Simulation summary

According to r2SCAN with half a core hole, an O atom (neighbours Ga at 1.81 Å (which has 4 O), Ga at 1.86 Å (4 O), In at 2.08 Å (5 O)) in a-InGaZnO4 (low density, 4.75 g/cc) (defect-free quenched configuration #4, spectral broadening 1 eV, measured ZnO peak used as the energy calibration standard) (remark: not checked against measurements; a learned potential made the glass) has a X-ray absorption cross-section σ at O K-edge peak 1 of 3 of 1.18 Mb, an O K-edge absorption cross section at the 2nd of 3 peaks of 1.13 Mb and an oxygen K-edge X-ray absorption cross section at peak 3 of 3 of 0.44 Mb. According to optB88-vdW//rev-vdW-DF2, cyclo[C(CHC)CCCHCHCH] adsorbed on Ru(0001) (remark: the same calculation in rev-vdW-DF2 missed its lab check) has an E_f (vs. CH4(g), H2(g)) of 7.75 eV. At the LDA level, wurtzite AlN with Ca on 16.7% of the cation sites and Zr on 16.7% of the cation sites ((0001) film at +1% biaxial strain, one quasi-random Al32Ca8Zr8N48 cell) (remark: the same calculation in r2SCAN+rVV10 missed its lab check) shows a kt^2 of 18.8 %. According to binary-encounter-Bethe (BEB) theory on Hartree-Fock orbitals with an ωB97M-V threshold, gaseous SnMe3(OCH2CF3) (name: trimethyl(2,2,2-trifluoroethoxo)tin) (remark: not checked against measurements) has an electron-impact total ionization cross section (TICS) at 10 eV of 0.0505 Å², an electron-impact total ionization cross section (TICS) at 12 eV of 0.443 Å², an electron-impact total ionization cross section (TICS) at 15 eV of 1.52 Å², an electron-impact total ionization cross section (TICS) at 20 eV of 5.14 Å², an electron-impact total ionization cross section (TICS) at 30 eV of 11.5 Å² and an electron-impact total ionization cross section (TICS) at 50 eV of 17.5 Å². At the r2SCAN on r2SCAN+rVV10 geometries level, an N atom (in a molecule with no bond to the surface; bonded to N and C) of intact adsorbed benzotriazole on am-SiO2 with a surface concentration of 4.1 Si-CH3 moieties per nm² (adsorbed at an areal density of 0.69/nm²) (remark: one small patch, and a learned potential made the glass) shows a ground-state QTAIM charge of N of -0.58 e, a final-state Bader charge of N, including the core-hole charge of -0.70 e and a number of electrons gained by the adsorbate on core-hole formation from Bader analysis, which overestimates the charge transfer of 0.08. At the r2SCAN molecular dynamics level, one impact of a neutral 5 eV F atom on m-HfO2(-111) fluorinated to 18.3 F atoms/nm² (incidence along the surface normal, impact parameter 1.14 Å with respect to F at height 1.0 Å and 1.30 Å with respect to Hf at depth 0.5 Å, surface temperature 0 K, depth counted downward from the top host atom) (remark: one trajectory, not a mean) shows a depth of the projectile at t = 1.3 fs of -3.54 Å, a depth of the projectile at t = 10.1 fs of -2.91 Å, a depth of the projectile at t = 18.9 fs of -2.28 Å, a depth of the projectile at t = 25.9 fs of -1.84 Å, a depth of the projectile at t = 29.1 fs of -1.68 Å and a depth of the projectile at t = 40.8 fs of -1.15 Å. At the ωB97M-V//ωB97X-D3(BJ) level, the gas-phase abstraction Ru(CH2CHCHCH2)(PhEt) + OH → Ru(cyclo[C(CHCH3)CHCHCHCHCH])(CH2CHCHCH2) + H2O (PhEt: ethylbenzene) (remark: this method missed its lab check on transition metals' reaction enthalpies) shows a ΔrH(298 K) of -112.2 kJ mol⁻¹, a Gibbs free energy of the products relative to the reactants at 100 °C and 1 bar of -116.6 kJ mol⁻¹, a Gibbs free energy of the products relative to the reactants at 200 °C and 1 bar of -118.1 kJ mol⁻¹, a Gibbs free energy of the products relative to the reactants at 300 °C and 1 bar of -119.7 kJ mol⁻¹ and a Gibbs free energy of the products relative to the reactants at 400 °C and 1 bar of -121.3 kJ mol⁻¹. According to RPBE on rescaled rev-vdW-DF2 geometries, outward migration of hydrogen at the Si-terminated (112) face of tetragonal MoSi2 (1.2 H atoms/nm², from the lowest-energy site at a depth of 2.15–4.3 Å to the lowest-energy site within 2.15 Å below the surface) (remark: not checked against measurements) has an Ea (overall, without ZPE) of 0.07 eV. According to harmonic transition-state theory on rev-vdW-DF2, the surface reaction CH3I(ads) → CH3(ads) + I(ads) on C49-TiSi2(021) with Si termination (lattice parameters a < c < b) (remark: this method missed its lab check on barriers) has a log₁₀ of the forward rate constant kf (s⁻¹) at 200 °C of 7.4, a log₁₀ of the forward rate constant kf (s⁻¹) at 300 °C of 8.4, a log₁₀ of the forward rate constant kf (s⁻¹) at 400 °C of 9.1, a log₁₀(k_−1/s⁻¹), reverse step, per site with θ = 1 for each reacting adsorbate, T = 300 °C of -8.7 and a log10 of the reactive uptake coefficient per gas-surface collision at T = 300 °C of -2.4. According to DD-r2SCAN, the (Ge_Ga–V_Ga) defect complex in beta-Ga2O3 (energetically preferred configuration in each charge state) (remark: the supercell may bias an open shell's anisotropy; not checked against measurements) has a rate of change of formation energy with (001) in-plane biaxial tensile strain at charge 0 of 252 meV/% and a dE_f/dε (uniaxial stress ∥ [100], tensile ε > 0, q = 0) of 7 meV/%. According to r2SCAN+rVV10, pseudomorphic Os on V(100) (3 monolayers) (remark: the slab's magnetism may be an artefact) has an electronic work function (EWF) of 5.10 eV, a nearest-neighbour distance between first-layer atoms and substrate V atoms of 2.52 Å, a net Bader charge per atom of the first layer of -0.87 e, an absolute Hirshfeld spin moment per atom of the top layer of 0.78 μ_B and a d-band centre of the outermost atomic layer, referenced to the Fermi energy of -1.53 eV. According to CCSD(T)//ωB97X-D3(BJ), Nb(NH2)⁻ formation through loss of neutral NH2 in DEA to gaseous Nb(NH2)2 (remark: not checked against measurements) has a thermodynamic threshold energy at 0 K of 3.35 eV.